Q: What does r2SCAN ΔSCF on r2SCAN+rVV10 geometries give for a surface Ru atom (bonded to 9 Ru, and to Mo of the adsorbate; level with the adsorbate-free surface's top heavy atom) beside reacted MoOCl4 (split into ClMoO (on Ru) and 3 × Cl (on Ru)) on adsorbate-free Ru(0001) (coverage 0.99 per nm²) (remark: its lab check passed, but had no case like this; other products may be lower)?
A: The ruthenium 3d5/2 electron binding energy below the Fermi level after calibration against a single experimental peak is 279.90 eV, the Ru 3d5/2 binding energy shift relative to the substrate peak is -0.09 eV, the initial-state term of ΔEB(Ru 3d5/2) relative to the substrate line is -0.24 eV and the final-state contribution to the Ru 3d5/2 core-level shift relative to the substrate peak is 0.15 eV.